Calculated properties

When CeB2O4F (Pbca) is calculated with r²SCAN+U, the EFG Vzz (F) is -2.26 ×10²¹ V/m² and the asymmetry parameter of the electric field gradient at F is 0.35.

When Y2ScSb3 (yttrium scandium antimonide) (C2/m) is calculated with r²SCAN+rVV10, the Sc–Sb nearest-neighbor distance is 2.97 Å and the Y–Sb nearest-neighbor distance is 3.04 Å.

We ran r2SCAN on Mn6GeSi (P4/mmm) and found that its optical dielectric constant (real part, 633 nm) is 5.8 and its Im(ε) at 633 nm is 23.

When BaTi2TeO8 (C2/m) is calculated with r²SCAN + SOC, the band gap Eg including spin-orbit coupling (r2SCAN) is 3.76 eV.

When NiCu (C2/m) is calculated with r2SCAN, the plasma energy is 4.56 eV, the Fermi velocity vF (rms) is 3.91 ×10⁵ m/s, the product of electrical resistivity ρ and carrier mean free path λ is 9.81 ×10⁻¹⁶ Ω m², the ħω_p,min is 3.82 eV, the maximum plasma frequency is 5.21 eV and the product of resistivity and electron mean free path along the most favourable axis is 7.14 ×10⁻¹⁶ Ω m².

We ran r²SCAN+rVV10 on SrCd2Sb2 (P-3m1) and found that its average net Bader charge per Sr atom is 1.43 e, its average net Bader charge per Cd atom is 0.35 e and its average net Bader charge per Sb atom is -1.07 e.

We ran r2SCAN on Pt3Cu3Zn2 intermetallic (Pmmm) and found that its plasma energy is 6.07 eV, its Fermi velocity vF (rms) is 8.44 ×10⁵ m/s, its product of electrical resistivity ρ and carrier mean free path λ is 11.7 ×10⁻¹⁶ Ω m², its ħω_p,min is 5.50 eV, its maximum plasma frequency is 6.34 eV and its product of resistivity and electron mean free path along the most favourable axis is 10.8 ×10⁻¹⁶ Ω m².

When V2PtN (vanadium platinum nitride) (P63/mmc) is calculated with r2SCAN, the bare intraband plasma frequency ħω_p is 4.77 eV, the minimum unscreened ħω_p over polarizations is 4.04 eV, the energy of the lowest-lying plasmon is 11.81 eV, the percentage of solar radiation absorbed by an opaque slab is 35 %, the luminous transmittance of a 10 nm thick film is 14 % and the width of the hyperbolic region is 0.00 eV.

We ran r2SCAN on NdCoIn5 intermetallic (P4/mmm) and found that its Co–In nearest-neighbor distance is 2.70 Å and its Nd–In nearest-neighbor distance is 3.24 Å.

We ran r2SCAN on Li2EuGeSe4 (I-42m) and found that its EFG Vzz (Se) is 32.4 ×10²¹ V/m² and its asymmetry parameter of the electric field gradient at Se is 0.16.

We ran r²SCAN + SOC on AcAlH6 (R-3m) and found that its valence-band spin splitting is 0.00 meV, its valence-band spin-splitting coefficient α is 0.00 eV Å, its spin splitting of the conduction band is 0.00 meV and its conduction-band spin-splitting coefficient α is 0.00 eV Å.

We ran r²SCAN+rVV10 on KDyMgBr6 (potassium dysprosium magnesium bromide) (P-31c) and found that its cell volume per atom is 33.2 Å³/atom.